First-principles data

With GGA-PBEsol, we obtain for Mn2Zn5Ga (Pbam) a net magnetization of 0.63 μB per atom.
With r²SCAN, we obtain for ordered NbCo2Al0.5Ga0.5 (P4/mmm) (P4/mmm ordered phase, 100% dissimilar pairs) a net magnetization of 0.50 μB per atom.
With HSE, we obtain for HCoOCl (P63mc) (moments alternating up-down-up-down) a net magnetization of 0.00 μB per atom.
Calculations on Ti2Ta2CoAl7 (Imm2) (-1% isotropic strain within the (001) plane) with r²SCAN yield a net magnetization of 0.10 μB per atom.